Calculated properties

According to r2SCAN+rVV10, Ce-doped tetragonal Hf0.5Zr0.5O2 (P42/nmc) with 12.5% of the cation sites substituted (in-plane lattice fixed to the polar phase's (111) plane at 0% biaxial strain, most stable orientation of this phase, one Hf14Zr14Ce4O64 special quasirandom structure) (remark: the tetragonal cell is distorted, and is tetragonal only on average) has an effective coordination number of Ce of 7.5.